Simulation summary

PBEsol+DMFT gives W$_{3}$NbS$_{3}$Se$_{5}$ (space group P3m1) a largest lasting moment of a d shell in the paramagnet of 0.221 μB, a largest instantaneous moment of a d shell of 1.691 μB and a mass enhancement of the quasiparticles of 1.119.
PET-MAD-S 1.6 (machine-learned potential) predicts that Ti$_{6}$CO$_{2}$ (space group P$\bar{3}$1m) has a bulk modulus of 179 GPa.
MACE-MPA-0 (machine-learned potential) gives Ir$_{2}$Si (space group Fm$\bar{3}$m) a longitudinal speed of sound in a polycrystal of 4.816 km/s, a transverse speed of sound in a polycrystal of 2.487 km/s and an elastic Debye temperature of 335.6 K.
PET-OMat-S (machine-learned potential) predicts that Bi$_{5}$InBa$_{2}$ (space group I4mm) (remark: without LO-TO splitting) has a top optical phonon of 109 cm⁻¹.